Computed values

Formula; Space group; Method; Remark; Enthalpy of mixing ΔH_mix from the Pm-3m end members Ti3AlC and La3AlC [meV atom⁻¹]
La3Ti3Al2C2; Fmmm; PET-MAD-S 1.6 (machine-learned potential); doubtful: the cell and its end members may not have kept one structure; 289.1
La5TiAl2C2; I4/mmm; PET-MAD-S 1.6 (machine-learned potential); doubtful: the cell and its end members may not have kept one structure; 110.2